Simulation summary

With r²SCAN+D3(BJ)-ATM, we obtain for hexagonal MgCuP(10-10) surface [P63mc] (10.2 Å slab) a work function of 4.27 eV.

With vdW-DF-C09, we obtain for the point defect V_O× (site 2 of 2) in monoclinic HCrO2 [Cc] (relative to the pure elements, supercell of 32 atoms) (remark: doubtful: it includes the strain energy of another functional's geometry) a formation energy of 5.56 eV.

With DFT-LDA, we obtain for monoclinic La4Ni3Pt3Mn2Si8 [C2] (remark: doubtful: it includes the strain energy of another functional's geometry) a formation energy of -0.84 eV/atom.

Calculations on Sb substituting for W in TaWS2Se2 [P3m1] (1 in 4) with TPSS yield a density of states within about 0.4 eV of the Fermi level of 0.452 states/eV per atom.

Calculations on Br substituting for S (site 3 of 6) in Sn2S3Te [P3m1] (1 in 18) with HSE06+D3(BJ) yield a density of states within about 0.4 eV of the Fermi level of 0.209 states/eV per atom.

Calculations on orthorhombic SrMg2O3(100) surface [Immm] (10.0 Å slab) with r2SCAN meta-GGA yield a calculated band gap of 2.89 eV.

Calculations on the point defect Sb_Te (site 1 of 3) in monoclinic ordered In2S0.5SeTe1.5 [Cm] (1 out of 9) with HSE06+D3(BJ) yield a density of states within about 0.4 eV of the Fermi level of 0.209 states/eV per atom.

With HSE06 hybrid DFT, we obtain for orthorhombic ordered Sc2In0.5Ga0.5 [Amm2] a calculated band gap of 0.00 eV.

With r2SCAN meta-GGA, we obtain for the point defect Ga_Si in SrSi2-type BaSi2 (12.5% Ga substitution) a lattice constant a of 6.766 Å and a change in volume per atom of 1.351 %.

With PET-MAD-S 1.6 (machine-learned potential), we obtain for orthorhombic SrMgGe3 [Cmcm] a lowest optical phonon at the zone centre (negative if imaginary) of 30.14 cm⁻¹.

With r2SCAN meta-GGA, we obtain for the point defect K_La in cubic BaLaAl2O6 [Fm-3m] (1 out of 4) (remark: doubtful: the average over energy may be far from the value at the Fermi level itself, and can even change the other way) a density of states within about 0.4 eV of the Fermi level of 0.701 states/eV per atom.

With optPBE-vdW, we obtain for orthorhombic LaPTe(010) surface [Pnma] (10.1 Å slab) a work function of 4.17 eV.